DFT results

[DD-PBE0 on HSE06 geometries] wurtzite AlN, Mg-H pair (Mg_Al–H_i), charge +1, spin 1/2, about Cs symmetry, nucleus: N with 3 Al at 1.85 to 1.88 Å and 1 Mg at 1.98 Å, 3.29 Å from the atom with the most spin, mean of 2 alike: ¹⁴N Fermi contact hyperfine constant = 2.44 MHz, dipolar hyperfine coupling T of ¹⁴N (A∥ = A_iso + 2T) = 3.24 MHz, ¹⁴N NQCC = 0.52 MHz, net unpaired spin inside the atomic Voronoi polyhedron = 0.061 electrons
[DD-PBE0 on HSE06 geometries] alpha-GaN, F-In pair (FN–InGa), charge +1, spin 1/2, about Cs symmetry, nucleus: N with 3 Ga at 1.92 to 1.93 Å and 1 In at 2.12 Å, 2.12 Å from the atom with the most spin, mean of 2 alike (remark: this charge is never the stable one): ¹⁴N Fermi contact hyperfine constant = 17.7 MHz, dipolar hyperfine coupling T of ¹⁴N (A∥ = A_iso + 2T) = 2.98 MHz, ¹⁴N NQCC = -0.24 MHz, net unpaired spin inside the atomic Voronoi polyhedron = 0.060 electrons